* neutral Si–N hydrolysis of SiF3-N(SiH3)2 (Si3N4 cluster model) in water, model with 6 extra explicit waters, reacting associatively in pure water: ωB97M-V/SMD//B3LYP-D4 (remark: this method missed its lab check; the vibrations don't confirm a saddle) ΔE‡_el (separated reactants → TS1, Si-O bond formation) -22.8 kJ mol⁻¹
* breaking of the Ge-Si bond in a cluster model of SiGe, GeH2F-SiH3, on reaction with OH⁻ in the aqueous phase, extra explicit waters: 3, etchant: 1 M, mechanism: associative: ωB97M-V/SMD//B3LYP-D4 (remark: this method missed its lab check; no saddle was found, so a constrained structure stands in for it) ΔE‡_el (separated reactants → TS1, Ge-O bond formation) -20.0 kJ mol⁻¹, electronic energy of the germanium–silicon bond cleavage transition state (TS2) referenced to the infinitely separated reactants 24.1 kJ mol⁻¹, TS3 electronic energy referenced to the free reactants (Ge-O bond-forming step) 22.4 kJ mol⁻¹